DFT results

## 2H-AlN, complex formed by Si substituting for Al and Ca substituting for Al, charge +1, spin 1/2, about C1 symmetry, nucleus: N with 3 Al at 1.90 to 1.94 Å and 1 Ca at 2.22 Å, with the most spin
DFT-HSE06 results
¹⁴N isotropic hyperfine coupling constant: 23.8 MHz
¹⁴N anisotropic hyperfine constant b (A∥ = a + 2b): 35.8 MHz
¹⁴N nuclear quadrupole coupling constant: 5.12 MHz
asymmetry parameter η: 0.01
atomic spin population (Voronoi partitioning): 0.753 electrons
net s-electron spin within the atom's projector augmented-wave sphere: 0.018 electrons